Computed values

Compound  Space group  Case  Theory  Remark  Result
cobalt monotelluride (CoTe)  P4/nmm  Cl substituting for Te, substitution level 1/16  r2SCAN+rVV10+SOC  -  density of states N(E) averaged over approximately E_F ± 0.4 eV 0.862 states/eV per atom
MoPtNi₄ intermetallic  F-43m  neutral Ni vacancy defect, 24-atom simulation cell  hybrid DFT (HSE06)  -  density of states N(E) averaged over approximately E_F ± 0.4 eV 0.482 states/eV per atom
VSnS₄ (vanadium tin sulfide)  P2₁/c  -  vdW-DF-cx  -  density of states N(E) averaged over approximately E_F ± 0.4 eV 0.498 states/eV per atom; spin polarisation in the vicinity of the Fermi level 25.99 %; highest spin moment of any atom 1.232 μB
Zr₂SnPtSe₈ (zirconium tin platinum selenide)  P3m1  neutral Pt antisite on the Zr site (site 1 of 2), 36-atom simulation cell  rVV10  -  density of states N(E) averaged over approximately E_F ± 0.4 eV 0.209 states/eV per atom
NbRu₂Al intermetallic  Fm-3m  Pb substituting for Ru, substitution level 1/16  DFT (PBEsol)  -  density of states N(E) averaged over approximately E_F ± 0.4 eV 0.395 states/eV per atom
Ti3GaO  Cmcm  -  SG4  -  density of states N(E) averaged over approximately E_F ± 0.4 eV 0.680 states/eV per atom
TiCo₂Al₅ intermetallic  I4/mmm  neutral Co antisite on the Al site (12-fold site), 32-atom simulation cell  DFT (r2SCAN)  -  density of states N(E) averaged over approximately E_F ± 0.4 eV 0.490 states/eV per atom; spin polarisation in the vicinity of the Fermi level -1.88 %; total magnetic moment per cell 1.319 μB; highest spin moment of any atom 1.870 μB
Hf₃Ir₅B₂ (hafnium iridium boride)  P4/mbm  Co substituting for Ir (4-fold site), substitution level 1/20  DFT (PBEsol)  -  density of states N(E) averaged over approximately E_F ± 0.4 eV 0.333 states/eV per atom
Zr5Sn4  P63/mcm  -  rSCAN  -  density of states N(E) averaged over approximately E_F ± 0.4 eV 0.559 states/eV per atom
SnHf₂MoS₈ (tin hafnium molybdenum sulfide)  C2/m  neutral Hf vacancy defect, 24-atom simulation cell  r2SCAN+SOC  -  density of states N(E) averaged over approximately E_F ± 0.4 eV 0.293 states/eV per atom
β-copper(II) orthovanadate  -  Si substituting for vanadium, substitution level 1/4  DFT (PBEsol)  not the ground state; doubtful: the moment doesn't fit the electron count, so bands are partly filled on this k-mesh  density of states N(E) averaged over approximately E_F ± 0.4 eV 0.306 states/eV per atom; spin polarisation in the vicinity of the Fermi level 0.26 %; total magnetic moment per cell 4.84 μB; highest spin moment of any atom 0.525 μB
SrPdAg₄ intermetallic  F-43m  Y substituting for Sr, substitution level 1/4  DFT (PBEsol)  doubtful: the average over energy may be far from the value at the Fermi level itself, and can even change the other way  density of states N(E) averaged over approximately E_F ± 0.4 eV 0.337 states/eV per atom